Simulation summary

CH_ads → C_ads + H_ads on Ir(111) (N precoverage = 3.9 nm⁻²), in-plane cell area 1.03 nm² | harmonic transition-state theory on optB88-vdW//rev-vdW-DF2 (remark: the same calculation in rev-vdW-DF2 missed its lab check on clean surfaces' barriers) | log10 k_fwd (s⁻¹) at 200 °C 0.2 | log10 k_fwd (s⁻¹) at 300 °C 2.5 | log10 k_fwd (s⁻¹) at 400 °C 4.1 | log10 of the backward rate constant in site⁻¹ s⁻¹ at 300 °C and unit coverages 8.3
reaction Ru(cod)(CO)3* + O* → Ru(cyclo[CCH2CH2CHCHCH2CH2CH])(CO)3* + OH* on Ru(0001) precovered with 7.5 O per nm², 1.59 nm² cell, cod: 1,5-cyclooctadiene | harmonic transition-state theory on optB88-vdW//rev-vdW-DF2 (remark: the same calculation in rev-vdW-DF2 missed its lab check on clean surfaces' barriers; a ligand is bound by another atom than usual; may be too fast, as any rise to the separated fragments isn't counted) | 200 °C forward rate constant per site at unit coverages, log10(k/s⁻¹) -4.6 | 300 °C forward rate constant per site at unit coverages, log10(k/s⁻¹) -1.5 | 400 °C forward rate constant per site at unit coverages, log10(k/s⁻¹) 0.8
reaction MoO2(acac)2* + O* → MoO2(acac)* + CH3C(O)2CHC(CH3)O* on Mo(110) precovered with 4.6 O per nm², 1.75 nm² cell, acac: acetylacetonate | harmonic transition-state theory on RPBE//rev-vdW-DF2 (remark: the barrier may be too high, as the path starts above the reactants' lowest state; the path may rise further; only an estimate, as no saddle converged; may be too fast, as any rise to the separated fragments isn't counted) | 200 °C forward rate constant per site at unit coverages, log10(k/s⁻¹) -20.9 | 300 °C forward rate constant per site at unit coverages, log10(k/s⁻¹) -14.9 | 400 °C forward rate constant per site at unit coverages, log10(k/s⁻¹) -10.7
the reaction Rh(EtCp)(CO)2* + O* → Rh(cyclo[C(CHCH3)CHCHCHCH])(CO)2* + OH* on Rh(111) precovered with 7.6 O per nm², 1.57 nm² cell | harmonic transition-state theory on rev-vdW-DF2 (remark: this method missed its lab check on clean surfaces' barriers; the layer rearranges into a higher form than its reference, and a lower one may exist; the layer has a lower arrangement that the search missed; the search may have missed a lower arrangement of the layer; may be too fast, as any rise to the separated fragments isn't counted) | 200 °C forward rate constant per site at unit coverages, log10(k/s⁻¹) 6.8 | 300 °C forward rate constant per site at unit coverages, log10(k/s⁻¹) 7.8 | 400 °C forward rate constant per site at unit coverages, log10(k/s⁻¹) 8.5